| crystal | system | method | remark | result |
|---|---|---|---|---|
| Ca at the bcc Mo Σ5 (210)[001] symmetric tilt GB | area per solute atom of 0.89 nm² | GGA-PBEsol | only its sign in r2SCAN was checked against measurements | solute-induced change in the work of separation per solute atom in the Rice-Wang model, lowest-energy site on either fracture surface (negative = embrittling) -3.31 eV |
| Mn in place of Ti at the coincidence-lattice heterointerface of C54 TiSi2(001) and Ta-terminated WC-type TaN(0001) | one solute in every 1.38 nm², 7:19 surface cells coincident, 4.2° twist, TaN lattice strained by -1.2% and -1.8%, axes ordered from a (shortest) to c (longest) | GGA-PBEsol | the same calculation in r2SCAN missed its lab check; an idealized interface, with no sites tried inside the TaN; the conductor would break within itself first | Rice-Wang ΔW_sep per solute, solute retained on the cleaved TiSi2 surface (< 0 embrittling) -0.22 eV |
| Nb at the Σ3 (112)[1-10] symmetric tilt grain boundary in fcc Ir | one solute atom per 0.72 nm² | RPBE | only its sign in r2SCAN was checked against measurements | solute-induced change in the work of separation per solute atom in the Rice-Wang model, lowest-energy site on either fracture surface (negative = embrittling) -0.35 eV |
| In at the coincidence-site interface joining Mo(110) to TiN(001) | interfacial solute density of one atom per 0.84 nm², 12:10 surface cells in coincidence at 26.2°, TiN side strained by -1.9% and -4.1% | GGA-PBEsol | the same calculation in r2SCAN missed its lab check; an idealized interface, with no sites tried inside the TiN; the fracture surfaces are metastable | Rice-Wang ΔW_sep per solute, solute retained on the cleaved TiN surface (< 0 embrittling) 0.62 eV |